Simulation summary

We ran r2SCAN+rVV10 on the reaction H2(g) + Cl* → H* + HCl(g) (exchange with a surface group; the two bonds swap partners) at a surface Si atom that is rebonded to a step on Cl-covered Si(001)-2×1 with rebonded SB steps (4.73 nm² cell) and found that its d(H–Si) at the TS (bond formed) is 1.74 Å, its d(H–Cl) at the TS (bond formed) is 1.85 Å, its TS bond length of the H–H bond that is cleaved is 0.86 Å, its TS bond length of the Si–Cl bond that is cleaved is 2.64 Å and its lower limit of the transition-state imaginary frequency is 555 cm⁻¹.
We ran r2SCAN+rVV10 on the reaction SiH2* → SiH* + H* (decomposition of an adsorbed fragment; the group's H moves to a surface Si atom that is bonded to its site) bridging neighbouring atoms of two dimers in one row (Si and Si) on otherwise clean Si(001)-2×1 with one C atom occupying the closest equivalent top site that is not bonded to the site (2.36 nm² simulation cell) and found that its d(H–Si) at the TS (bond formed) is 1.78 Å, its TS bond length of the Si–H bond that is cleaved is 1.72 Å and its lower limit of the transition-state imaginary frequency is 231 cm⁻¹.